Computed values

DFT-PBE predicts that Ge₃NbO₈ [P4̄m2] (remark: doubtful: it includes the strain energy of another functional's geometry) has a ΔH_f of -1.69 eV atom⁻¹.